formula, space group, case, method, remark, result
monoclinic ZrO₂, P2₁/c, "C–vacancy complex (CO–VO), charge -1, spin 1/2, on the O site with 4 Zr at a mean 2.21 Å and the O site with 3 Zr at a mean 2.09 Å, about C1 symmetry, nucleus: Zr with 6 O at 2.10 to 2.30 Å and 1 C at 2.19 Å, 6.19 Å from the atom with the most spin", DD-PBE0 on HSE06 geometries, -, spin-up minus spin-down electron count in the atom's Voronoi cell 0.015 electrons
elementary step CH₂CHCH* + O* → CH₂CHC* + OH* on Ir(211), -, -, r2SCAN+rVV10//rev-vdW-DF2, the same calculation in rev-vdW-DF2 missed its lab check; a much lower path may exist, barrier height from the separately adsorbed reactants 1.91 eV
Ti(N(CH3)2)2Cp adsorbed on Si-terminated TiSi(210) (axes b < c < a), -, -, rev-vdW-DF2, -, "d_min(Ti–Si), adsorbate Ti to surface Si 2.66 angstrom; d_min(Ti_ads-Ti_surf) 3.22 angstrom; d_min(N–Ti), adsorbate N to surface Ti 2.13 angstrom; r_max(Ti–N), adsorbate-internal bonds 2.25 angstrom; r_max(C–N), adsorbate-internal bonds 1.49 angstrom; r_max(Ti–C), adsorbate-internal bonds 2.42 angstrom"
an isolated pair of neutral N and As atoms, -, "lowest electronic state found, head-on collision, by centre-of-mass energy", scalar-relativistic CCSD(T), not checked against measurements, internuclear separation at closest approach for E = 1000 eV 0.3884 angstrom; internuclear separation at closest approach for E = 3000 eV 0.2432 angstrom
gas-phase protolysis Ir(Me-amd)(CO)2 + N2H4 → Ir(NH2NH)(CO)2 + HMe-amd, -, "HMe-amd: N,N'-dimethylacetamidine, Me-amd: N,N'-dimethylacetamidinate", ωB97X-D3(BJ), -, "bond length r(Ir–N) (reactant 1, reacting bond) 2.08 angstrom; MBO of the reacting Ir–N bond in reactant 1 1.02; Hirshfeld charge of Ir in the first reactant 0.06 e; bond distance d(H–N) (reactant 2, reacting bond) 1.02 angstrom; Mayer bond order of the second reactant's reacting hydrogen–nitrogen bond 0.99"
isolated W atom on a single MoSe₂ layer, -, -, r2SCAN+rVV10, "the adatom is metastable, as it's lower once it enters or rearranges the surface", "d_min(adatom–Se) at the lowest-energy adsorption site 2.51 angstrom; height h at the preferred adsorption site, above the top atom of the clean surface 1.57 angstrom; Bader charge at the preferred adsorption site 0.54 e; unsigned Hirshfeld spin moment of the adatom in its ground-state adsorption site 3.94 Bohr magnetons"
gas-phase reaction La(thd)3 → La(thd)2 + thd, -, "thd: 2,2,6,6-tetramethyl-3,5-heptanedionato", a collision-limit estimate on ωB97M-V//PBE0-D3(BJ), not checked against measurements; the functionals disagree widely, upper limit of log10 k∞ (k∞ in s⁻¹) at 200 °C -35.9; upper limit of log10 k∞ (k∞ in s⁻¹) at 300 °C -25.7; upper limit of log10 k∞ (k∞ in s⁻¹) at 400 °C -18.6
the reaction CH3C(CH3)OH* → CH3C(CH3)O* + H* on Rh(111), -, -, r2SCAN+rVV10//rev-vdW-DF2, the same calculation in rev-vdW-DF2 missed its lab check; the slab's lower magnetic state isn't used, reaction barrier measured from the adsorbed reactant 0.77 eV
amorphous InGaZnO4, -, "In atom (bonded to 4 O and 1 H; to 5 O without the defect; 1.90 Å from the defect) at interstitial H (charge -1; as H on metal; nearest metals In at 1.8 Å, In at 1.9 Å, Ga at 3.1 Å, Ga at 3.2 Å and Zn at 3.4 Å)", DFT (r2SCAN), "not checked against measurements; a learned potential made the glass; usually not the lowest form at this charge; includes a lasting rearrangement of the glass; without the cell's charged background, about 0.2 eV higher per unit of positive charge; with the core hole its sign may differ", "In 1s BE shift (initial state only) vs. mean In BE of the defect-free film 0.14 eV; ΔEB(In 1s, initial state) with respect to the same site in the defect-free cell 0.25 eV"
pristine Ru(0001), -, "reaction [C2H3O2]* + Hf(NEtMe)4 → NEtMe* + [C2H3O2]Hf(NEtMe)3* (Hf(NEtMe)4 = tetrakis(ethylmethylamido)hafnium) at a full inhibitor layer of acetic acid (bound by AcOH → C2H3O2* + ½ H2; 7.6 per nm²), less one molecule per cell,, 1.57 nm² periodic slab model", optB88-vdW//r2SCAN+rVV10, "not checked against measurements; from a constrained structure, not a true saddle", apparent activation energy relative to the separated reactants 2.23 eV; ΔE‡ (from the adsorbed state) 3.17 eV
amorphous Al₂O₃ film surface with an areal OH density of 7.2/nm², -, "bis(cyclopentadienyl)dihydridomolybdenum adsorbed on a full inhibitor layer of (dimethylamino)trimethylsilane (bound by SiMe3(NMe2) + H* → SiC3H9* + C2H7N; 2.7 per nm²), less one molecule per cell,, 1.11 nm² periodic slab model", transition-state theory on ωB97M-V//r2SCAN+rVV10, not checked against measurements; one patch of a glass that a learned potential made; the slab has a lower form; with estimated vibrations, activation energy of non-dissociative desorption at 250 °C (Arrhenius) 0.89 eV; common logarithm of k_des in s⁻¹ for the molecularly adsorbed species leaving intact at 150 °C 6.5; common logarithm of k_des in s⁻¹ for the molecularly adsorbed species leaving intact at 250 °C 8.5; common logarithm of k_des in s⁻¹ for the molecularly adsorbed species leaving intact at 350 °C 9.9
"F-doped amorphous In-Zn-O (one F_O, In:Zn = 1:1)", -, "oxygen position formerly bound to one zinc (1.93 Å) and three indium atoms (2.11, 2.13, 2.62 Å)", HISS, a learned potential made the glass; not checked against measurements; one site in one model, (+1/-1) defect level below the bottom of the conduction band -1.21 eV
"P42/nmc-phase ZrO₂ whose cation sites are 6.25% Al and whose O sites are 1.56% vacant, the vacancies compensating the dopant", -, "in-plane lattice fixed to the polar phase's (111) plane at +2% biaxial strain, most stable orientation of this phase, one Zr₃₀Al₂O₆₃ special quasirandom structure", DFT (r2SCAN), "the same calculation in r2SCAN+rVV10 missed its lab check; the tetragonal cell is distorted, and is tetragonal only on average", "one third of the trace of the static dielectric tensor at fixed strain 42.8; static permittivity normal to the film at fixed strain, with its fourfold axis at about 55° to the film's normal 32.5; ε_min^S (static, smallest principal value) 19.0; intermediate principal low-frequency dielectric constant at constant strain, ionic plus electronic 40.1; highest principal component of the static clamped-strain permittivity 69.2"
gas-phase reaction e + AsH₂(CF₃) → AsH(CF₃) + H⁺ + 2e, -, -, r2SCAN-D4//ωB97X-D3(BJ), not checked against measurements, thermodynamic threshold (T = 0 K) 16.67 eV
reaction TiCpNCl* → TiNCl* + (Cp)* on N/Ti-terminated TiN(100), -, -, r2SCAN+rVV10//rev-vdW-DF2, this method puts whole depositions too far uphill, ΔrE for separately adsorbed species 1.26 eV
gas-phase reaction e + ZrCl₂Br₂ → ZrCl₂Br + Br⁺ + 2e, -, -, r2SCAN-D4//ωB97X-D3(BJ), not checked against measurements, thermodynamic threshold (T = 0 K) 16.10 eV
gaseous AuCl(PH3), -, name: chloro(phosphine)gold, CCSD(T)//ωB97X-D3(BJ), not checked against measurements; the ion may have a lower form, EA_ad 0.23 eV; VDE (anion) 1.39 eV
free pair of neutral scandium and xenon atoms, -, lowest-energy electronic state found, scalar-relativistic r2SCAN, -, E_HOMO at R = 0.6 Å -3.47 eV; E_HOMO at R = 0.7 Å -2.49 eV; E_HOMO at R = 0.8 Å -2.93 eV; E_HOMO at R = 0.9 Å -3.25 eV; E_HOMO at R = 1 Å -3.63 eV; E_HOMO at R = 1.1 Å -4.12 eV
m-HfO₂, -, "Ti in an interstitial position (Tiᵢ), charge +4, atom: Ti with 5 O at 1.83 to 1.97 Å and 2 Hf at 2.62 to 2.83 Å, part of the defect", r2SCAN ΔSCF, "such values missed their lab check, which had only other elements", "Ti 2p BE shift due to initial-state effects, relative to the Ti-on-Hf defect at q = 0 0.15 eV"
neutral Si–N hydrolysis of Si(NH₂)₃-NH₂ (Si3N4 cluster model) in water, -, "alternative associative route rather than the lowest found, in neat water with 3 additional explicit waters", LC-ωPBE-D3(BJ)/SMD//B3LYP-D4, this method missed its lab check; ωB97M-V's Si-N barriers are far below those from measured etch rates, Gibbs energy of activation at 25 °C taken as the largest increase from the reactants or any preceding minimum 74.6 kJ mol⁻¹
activated complex for hydrogen diffusion into the (110) face of tungsten, -, "1.8 H atoms per nm², between the lowest-energy surface and subsurface (depth ≤ 2.15 Å) sites", rev-vdW-DF2, -, largest atomic displacement in the host lattice 0.19 angstrom; host-lattice strain energy 0.37 eV
H₃O⁺-promoted acid hydrolysis of the Si–N bond at the Si(NH₂)₂-NH unit of the silicon nitride model ring Si(NH₂)₂NH(SiH₂NH)₂ in water, -, "with 3 extra explicit water molecules and 1 M etchant, via an associative route other than the lowest route identified", PBE0-D3(BJ)/SMD//B3LYP-D4, this method missed its lab check; ωB97M-V's Si-N barriers are far below those from measured etch rates, Gibbs energy of activation at 25 °C taken as the largest increase from the reactants or any preceding minimum 36.0 kJ mol⁻¹
an SnS-type monolayer of SnSe, -, "at +1% biaxial strain, in a form with the polar displacement turned along the zigzag axis, on the polar form's lattice", r2SCAN+rVV10, not checked against measurements, energy referenced to the polar state 86.45 meV per 4-atom cell
gaseous InBrI⁻, -, "singlet, anion of: bromoiodoindium", ωB97X-D3(BJ), -, interatomic distance d(In-Br) 2.672 angstrom; interatomic distance d(In-I) 2.864 angstrom; Br–In–I interatomic angle 98 degrees
polar orthorhombic (Pca21) Hf0.5Zr0.5O2 with Al on 3.12% of the cation sites and F on 1.56% of the anion sites, -, "stress-free, one quasi-random Zr16Hf15AlO63F cell, single domain, axis 1 the long one and 3 along the polarization as counted from fluorite", DFT-LDA, not checked against measurements, "piezoelectric modulus d33 -2.8 pm/V; piezoelectric modulus d31 -1.8 pm/V; piezoelectric modulus d32 -2.3 pm/V; piezoelectric modulus d15 -2.5 pm/V; piezoelectric modulus d24 8.1 pm/V; d33,f with in-plane substrate clamping, along c -4.18 pm/V"
"gadolinium and tantalum co-doped ZrO₂, monoclinic P21/c polymorph, 3.12% and 3.12% of cation sites respectively", -, "fully relaxed, single Zr₃₀GdTaO₆₄ SQS", hybrid DFT (HSE06), not checked against measurements, average high-frequency dielectric constant ε∞ 4.52
Hf(NEt2)4 adsorbed on α-cristobalite SiO2(101) with 4.9 single silanols per nm², -, "coverage 0.61 per nm², intact", RPBE-D3//r2SCAN+rVV10, "the same calculation in r2SCAN+rVV10 missed its lab check; at best metastable, as a reacted form is lower in r2SCAN+rVV10", Ead (negative values indicate attraction to the surface) -1.06 eV
"Co native oxide surface model: wurtzite CoO(0001), 5.7 OH/nm², all bridging", -, "reaction pyridine → C5H4N* + H* (by C-H scission), supercell area 1.40 nm², p_gas = 10 Pa", transition-state theory on optB88-vdW//r2SCAN+rVV10, r2SCAN+rVV10 missed its lab check on sticking probabilities; a lower path may exist; includes a rearrangement of the surface; other bonds change too; this method nearly closes the oxide's gap, "Arrhenius activation energy of the reaction from the adsorbed state at 250 °C 0.84 eV; log10(k/s⁻¹) from the adsorbed state at 250 °C 4.8; lg(rf / s⁻¹) per site, reverse reaction excluded, T = 250 °C 2.9"
AlH(CH3)Br adsorbed on Al/Sc-terminated Al3Sc(111), -, -, rev-vdW-DF2, "some starts fell apart, so it may be short-lived", "d_min(Al_ads-Al_surf) 2.62 angstrom; d_min(Al–Sc), adsorbate Al to surface Sc 2.90 angstrom; d_min(Br–Sc), adsorbate Br to surface Sc 2.88 angstrom; d_min(H–Al), adsorbate H to surface Al 1.82 angstrom; d_min(H–Sc), adsorbate H to surface Sc 2.11 angstrom; Al–Br bond length in the adsorbate 2.43 angstrom"
CsCl-type NiAl(110) / about 10 Å of melt-quenched Ti3SiN4 / CsCl-type NiAl(110) junction, -, "lowest-energy structure of 3 small-cell samples, stack written from bottom to top, close-packed directions parallel", r2SCAN + Landauer transport, this method missed its lab check on sharp joins of pure metals; a learned potential made the glass; it has moments that may be an artifact, resistance–area product (RA) 5.55 fΩ m²; mean electron reflection probability 85.2 %; Landauer G/A 0.1534 ×10¹⁵ S/m²
D022 HfGa3, I4/mmm, "(111) top surface, current in that plane and perpendicular to [1-10], single crystal with fully diffuse surfaces", r2SCAN + a Boltzmann size-effect model, not checked against measurements; its bulk resistivity comes from a calculation that missed its lab check, electrical resistivity as a 5 nm thin film at 295 K 26.9 uOhm cm; electrical resistivity as a 10 nm thin film at 295 K 19.8 uOhm cm; electrical resistivity as a 20 nm thin film at 295 K 16.0 uOhm cm
LuNiSi₂, Cmcm, "relaxed using the r2SCAN functional, a the shortest axis and b the longest", LAK + Boltzmann transport with a constant mean free path, the same calculation in r2SCAN missed its lab check; a component's sign depends on the scattering that is assumed, ordinary low-field Hall coefficient RH for B ∥ a at 295 K (negative for electrons) 3.73 ×10⁻¹⁰ m³/C; ordinary Hall coefficient for B ∥ b and ωcτ ≪ 1 at 295 K (RH < 0 for electrons) 0.922 ×10⁻¹⁰ m³/C; ordinary Hall resistivity per unit field ρH/B at 295 K for weak B along c (negative for electron-like conduction) 0.596 ×10⁻¹⁰ m³/C; directional mean of the ordinary Hall coefficient for ωcτ ≪ 1 at 295 K (RH < 0 for electrons) 1.75 ×10⁻¹⁰ m³/C